[PBEsol] CaYCuTe3 (P21/m) (remark: doubtful: the gap is so narrow that the bands may be inverted): hole conductivity effective mass (directional harmonic mean) = 0.422 m₀
[r2SCAN] Ca2AgCu4As3 (P-4m2), neutral As vacancy (4-fold site), 30-atom cell: mean density of states in a window of roughly ±0.4 eV centred on EF = 0.296 states/eV per atom